{"compound": "PdRuP", "space_group": "P4/nmm, No. 129", "method": "r2SCAN+rVV10", "density of states N(E) averaged over approximately EF ± 0.2 eV [states/eV per atom]": 0.655}
{"compound": "TiNi5", "space_group": "Cmmm", "system": "-1% uniaxial strain along [001]", "method": "r2SCAN+rVV10", "volume per atom [Å^3/atom]": 10.9}
{"compound": "AgKCsSb", "space_group": "Ama2, No. 40", "method": "PBEsol", "low-frequency dielectric constant": 12.7}
{"compound": "Cu2CdGeTe4", "space_group": "I-42m", "system": "-0.8% uniaxial strain along [001]", "method": "r²SCAN", "⟨ε⊥⟩ [%]": 0.300}
{"compound": "Rb₂Mg₂PBi", "space_group": "P4mm, No. 99", "method": "PBEsol", "Debye temperature from elastic constants [K]": 203.2}
{"compound": "Cu₂RuV", "space_group": "P4/mmm, No. 123", "method": "rSCAN", "density of states N(E) averaged over approximately EF ± 0.2 eV [states/eV per atom]": 0.741, "⟨vF⟩ [10⁵ m/s]": 3.125}
{"compound": "AgInSn", "space_group": "Cm", "method": "PET-OMat-S (machine-learned potential)", "lowest zone-centre optic mode frequency (negative when imaginary) [cm⁻¹]": 34.64}
{"compound": "TiHfZnMgN₄", "space_group": "P2/m, No. 10", "system": "(001) biaxial strain, ε = +2.4%", "method": "B1WC", "calculated Eg^dir [eV]": 1.833}
{"compound": "ZnNaP", "space_group": "P6₃/mmc, No. 194", "method": "r²SCAN", "harmonic average of the effective mass of holes over crystal directions [m₀]": 0.238}
{"compound": "SnW₃S₇Se", "space_group": "P3m1, No. 156", "method": "rVV10", "B0 [GPa]": 55}
{"compound": "Ta2CoAl3", "space_group": "R-3m", "system": "-0.5% uniaxial strain along [11-20]", "method": "SevenNet-l3i5 (machine-learned potential)", "volume per atom [Å^3/atom]": 14.7}
{"compound": "IrSr₂H₅", "space_group": "I4mm, No. 107", "method": "PBEsol+D3(BJ)", "C13 [GPa]": 28.60, "C33 [GPa]": 100.7, "C44 [GPa]": 29.71, "Poisson's ratio (Hill)": 0.242, "longitudinal wave speed cL in a polycrystal [km/s]": 3.932, "speed of sound (shear waves, polycrystal) [km/s]": 2.295}
{"compound": "CaPd2", "space_group": "Imma", "method": "HSE06", "remark": "without LO-TO splitting", "highest phonon wavenumber at q = 0 (without LO–TO splitting) [cm⁻¹]": 215}
{"compound": "Ga₄NP₂Sb", "space_group": "P4̄m2, No. 115", "method": "HSE06", "calculated E_gap [eV]": 0.40}
{"compound": "Al₂FeMn", "space_group": "P4/mmm, No. 123", "method": "PBEsol", "volume per atom [Å^3/atom]": 12.0}
{"compound": "IrCa₂H₅", "space_group": "I4mm, No. 107", "method": "r²SCAN", "harmonic average of the effective mass of holes over crystal directions [m₀]": 1.021}